Simulation summary

| compound | space group | case | method | remark | result |
|---|---|---|---|---|---|
| beta-PbLi | Pm-3m | (111)-oriented single crystal, current direction [10-1], completely diffuse boundary scattering at the surfaces | PBEsol + a Boltzmann size-effect model | not checked against measurements; its bulk resistivity comes from a calculation that missed its lab check; the phonons aren't converged; the lattice has imaginary phonons at 295 K in one or more functionals | ρ_film (5 nm, 295 K) 25.7 uOhm cm; ρ_film (10 nm, 295 K) 18.6 uOhm cm; ρ_film (20 nm, 295 K) 15.3 uOhm cm |
| AuCu3-type YIn3 | Pm-3m | averaged over orientations, single crystal with fully diffuse surfaces | r2SCAN + a Boltzmann size-effect model | not checked against measurements; its bulk resistivity comes from a calculation that missed its lab check | ρ_film (5 nm, 295 K) 24.3 uOhm cm; ρ_film (10 nm, 295 K) 18.9 uOhm cm; ρ_film (20 nm, 295 K) 16.0 uOhm cm; ρ_film (50 nm, 295 K) 14.3 uOhm cm |
| Heusler AlNbRu2 | - | orientation-averaged, single crystal, diffuse surface scattering (p = 0) | RPBE + a Boltzmann size-effect model | not checked against measurements; its bulk resistivity comes from a calculation that missed its lab check; it has a gap in HSE06, so may be no metal | ρ_film (5 nm, 295 K) 140 uOhm cm; ρ_film (10 nm, 295 K) 93.2 uOhm cm; ρ_film (20 nm, 295 K) 66.6 uOhm cm; ρ_film (50 nm, 295 K) 48.7 uOhm cm |
| hcp Mg | P63/mmc | single-crystalline, (10-10) top surface, in-plane current with I ⟂ [-12-10], specularity parameter p = 0 at all surfaces | r2SCAN + a Boltzmann size-effect model | - | ρ_film (5 nm, 295 K) 10.2 uOhm cm; ρ_film (10 nm, 295 K) 7.22 uOhm cm; ρ_film (20 nm, 295 K) 5.49 uOhm cm |